| Formula | Symmetry | Method | E_f [eV per atom] |
|---|---|---|---|
| Hg3AsS4Cl | P63mc, #186 | r²SCAN+rVV10 | -0.34 |
| Mn2P | Pnma, #62 | r²SCAN | -0.55 |